Simulation summary

When AgZn7Al12 (R-3) is calculated with r2SCAN, the electric field gradient Vzz at Ag is 4.95 ×10²¹ V/m² and the (Vxx − Vyy)/Vzz at the Ag site is 0.00.